Simulation summary

Q: What does r²SCAN+rVV10 give for monoclinic LaY2O3Br3 [C2/m, No. 12]?
A: The hole self-trapping energy is 0.40 eV and the energy of the self-trapped hole level above the valence band maximum is 1.50 eV.

Q: What does r2SCAN give for tetragonal strontium hydride fluoride (SrHF) [P42/mmc, No. 131]?
A: The hole self-trapping energy is 1.19 eV and the energy of the self-trapped hole level above the valence band maximum is 3.93 eV.

Q: What does r2SCAN give for monoclinic lithium orthoantimonate (Li3SbO4) [P2/c, No. 13]?
A: The hole self-trapping energy is 0.93 eV and the energy of the self-trapped hole level above the valence band maximum is 2.35 eV.

Q: What does r2SCAN give for CsOH [Pnma]?
A: The hole self-trapping energy is 0.90 eV and the energy of the self-trapped hole level above the valence band maximum is 2.36 eV.